[MACE-MPA-0 (machine-learned potential)] Heusler SnCo2Sc (remark: without LO-TO splitting): ω_max(Γ) = 238 cm⁻¹
[LDA] tetragonal CuRhHf4 [P4/mmm], lattice fixed to that of Hf4RhAu: calculated energy band gap = 0.0 eV
[AM05] cubic AlNiRuMn [F-43m]: DOS within ~0.2 eV of EF = 0.702 states/eV per atom, mean carrier speed at the Fermi energy = 1.665 10⁵ m/s, spin polarisation near the Fermi level = 67.72 %, Voigt–Reuss–Hill shear modulus = 99.10 GPa, E_Hill = 255.8 GPa, C11 = 286.7 GPa
[HSE06+BSE] ZrSiO4 [F-43m]: binding energy of the lowest zero-momentum exciton = 1.611 eV, energy of the lowest optically active exciton = 4.959 eV, n at 589 nm including e–h interaction = 1.619 [observed: ZrSiO4 (zircon, I41/amd): refractive index = 1.95 (average value)]
[r²SCAN] monoclinic AgCuLa2Mg2P4 [Cm] (remark: without LO-TO splitting): ω_max(Γ) = 349 cm⁻¹
[HSE06] rhombohedral MgBaSe2O6 [R-3] (remark: without LO-TO splitting): ω_max(Γ) = 842 cm⁻¹
[HSE06] face-centered tetragonal In: DOS within ~0.2 eV of EF = 0.372 states/eV per atom, mean carrier speed at the Fermi energy = 17.97 10⁵ m/s
[MS-PBEl] monoclinic AuAg2Na3F6 [C2/m]: calculated minimum direct band gap = 2.275 eV